First-principles data

r²SCAN+U+rVV10 run on LiTl2VCl6 in C2/m, monoclinic finished: energy above hull = 0.0 meV/atom, density = 4.71 g/cm³, formation energy with spin-orbit coupling = -1.470 eV/atom
r²SCAN+rVV10 shifted to the HSE06 gap run on C7H7CaNO6 in C2/c, monoclinic finished: refractive index at 589 nm (nearly perpendicular to the ab plane) = 1.48, refractive index at 589 nm (along b) = 1.81, refractive index at 589 nm (at 3° from a) = 1.82
DFT-r2SCAN run on Ca2PdZn4Si3 in P-4m2, tetragonal finished: states at the Fermi level per eV per atom of its element (Ca 3d) = 0.37, states at the Fermi level per eV per atom of its element (Pd 4d) = 0.18, states at the Fermi level per eV per atom of its element (Zn 3d) = 0.011, states at the Fermi level per eV per atom of its element (Si 3p) = 0.28
DFT-r2SCAN run on La4N2S in C2/m, monoclinic finished: unscreened plasma energy of free electrons = 1.59 eV, least unscreened plasma energy over polarisations = 1.35 eV, lowest plasmon = 11.67 eV, sunlight absorbed by an opaque piece = 60 %, daylight through a 10 nm film = 65 %, width of hyperbolic range = 0.00 eV
r²SCAN+U run on Fr2AgFeF6 in Fm-3m finished: formation energy = -2.55 eV/atom
DFT-r2SCAN run on TbNiSb2 in P4/nmm, tetragonal finished: mean Bader basin volume (Tb) = 17.6 Å³, mean Bader basin volume (Ni) = 14.3 Å³, mean Bader basin volume (Sb) = 28.5 Å³
DFT-r2SCAN run on AuIrS2 in P6_3/mmc, hexagonal finished: distance to the next valence band = 0.03 eV
r²SCAN+U shifted to the HSE06 gap run on BiNiPuO6 in P-31c, trigonal finished: refractive index at long wavelengths = 2.64, electronic permittivity = 6.95, refractive index at 589 nm = 3.32, birefringence at long wavelengths = 0.019, birefringence at 589 nm = 0.192, onset of direct absorption at 1 per μm = 2.06 eV
DFT-r2SCAN run on ZrCr2 in Cmcm, orthorhombic finished: electrons per atom (filled shells, Zr 4d) = 3.1, band centre from the Fermi level (filled shells, Zr 4d) = -1.62 eV, electrons per atom (filled shells, Cr 3d) = 5.0, band centre from the Fermi level (filled shells, Cr 3d) = -1.82 eV
r²SCAN+rVV10 run on BaAgTe2Se4 in I-42m, tetragonal finished: resistivity times mean free path along worst axis = 63.1 ×10⁻¹⁶ Ω m²
DFT-r2SCAN run on Y2Fe2B2C in C2/m, monoclinic (remark: metallic, and in good metals electrons carry most of the heat) finished: bulk over shear modulus = 1.64, longitudinal sound speed = 6.48 km/s, transverse sound speed = 3.76 km/s, mean sound speed = 4.17 km/s, Debye temperature = 523 K, minimum lattice thermal conductivity = 1.4 W/(m K)
r²SCAN+rVV10 run on SiC2N6H12F6 in C2/m, monoclinic finished: distance to the next valence band = 0.22 eV